Calculated properties

a collision-limit estimate on ωB97M(2)//PBE0-D3(BJ) gives the gas-phase reaction Ir(MeCp)(chd) → Ir(MeCp) + chd (chd: 1,3-cyclohexadiene) (remark: not checked against measurements) a log10 of the upper-bound first-order rate constant (s⁻¹) in the high-pressure limit at 200 °C of -34.0, a log10 of the upper-bound first-order rate constant (s⁻¹) in the high-pressure limit at 300 °C of -24.4 and a log10 of the upper-bound first-order rate constant (s⁻¹) in the high-pressure limit at 400 °C of -17.6.
HSE06 + Boltzmann transport with a constant mean free path gives LiSr2Ge3 [Pnnm] (r2SCAN structure, axes c < a < b) (remark: the same calculation in r2SCAN missed its lab check; so anisotropic that a polycrystal's value can lie far from the mean; numerically unsure, as it hardly conducts in one direction) an apparent Hall density at T = 295 K based on the magnitude of the average RH of 0.427 ×10²² cm⁻³.
binary-encounter-Bethe (BEB) theory on Hartree-Fock orbitals with an ωB97M-V threshold predicts that gaseous Mo(dmae)2 (name: bis(2-dimethylaminoethoxo)molybdenum) (remark: not checked against measurements; Hartree-Fock's electronic state may differ from DFT's; a ground state's spin is unsure) has an electron-impact ionisation rate coefficient for Maxwellian electrons at kT = 2 eV of 1.6e-15 m³/s, an electron-impact ionisation rate coefficient for Maxwellian electrons at kT = 3 eV of 8.7e-15 m³/s, an electron-impact ionisation rate coefficient for Maxwellian electrons at kT = 5 eV of 4.6e-14 m³/s and an electron-impact ionisation rate coefficient for Maxwellian electrons at kT = 10 eV of 2.3e-13 m³/s.
PBE0-D3(BJ)//ωB97X-D3(BJ) predicts that the gas-phase dissociative ionization e⁻ + SnMe2(NMe2) → SnMe2 + NMe2⁺ + 2 e⁻ (remark: not checked against measurements; a ground state's spin is unsure; the ion is taken intact, though it has a lower isomer) has a thermochemical onset at 0 K of 10.25 eV.
HSE06 on r²SCAN geometries predicts that an In atom (bonded to 5 O; 3.40 Å from the defect) at an O vacancy holding one H (charge +1; as H on metal; the missing O was bonded to 3 In and 1 Ga; nearest metals Ga at 1.9 Å, In at 2.3 Å, In at 2.4 Å, In at 2.5 Å and In at 3.0 Å) in amorphous InGaZnO4 with a low mass density of 5.53 g cm⁻³ (remark: such values missed their lab check, which had only other elements; a learned potential made the glass) has a ¹¹⁵In quadrupolar coupling constant C_Q of -299 MHz.
B3LYP-D4/C-PCM gives the second transition state for hydrolysis of the Ge–Sn bond in the GeSn cluster model GeF3-SnH3 in water (3 further explicit waters, in pure water, associative path; at this point: Ge-Sn breaks and 2 H transfers) a Ge–Sn distance to the leaving group of 3.803 Å and a magnitude of the imaginary wavenumber of 60 1/cm.
B3LYP-D4/C-PCM gives the intermediate in the aqueous cleavage of the Si-O bond of Si(OH)3-OB(OH)2 (a cluster model of borosilicate glass) by HF with H3O⁺ (3 further explicit waters, etchant at 1 mol/L, its parts already together, associative path; at this point: adduct) a Si–O distance to the leaving group of 1.636 Å, a d(Si–F) of the new bond of 1.708 Å and an angle of the new bond relative to the bond to the leaving group of 93 deg.
RPBE//rev-vdW-DF2 gives SiH2OCH(CH2N(CH3)2)(CH3)* → SiHOCH(CH2N(CH3)2)(CH3)* + H* on the Si-terminated NiSi2(111) surface (remark: not checked against measurements) a surface reaction energy ΔE, each adsorbate in its own cell of 0.21 eV.